Simulation summary

compound; case; theory; average in-plane Young's modulus of the sheet [N/m]
ZrS2; sheet; DFT-PBEsol; 75.73
ZrNI; sheet; PBEsol+U; 148.5